Calculated properties

compound  space group  case  functional  density of states within about 0.4 eV of the Fermi level [states/eV per atom]
YPtPdIn  P63mc, no. 186  Sr substitutional on Y (Sr(Y)), on 1 of 8 sublattice sites  PBEsol  0.520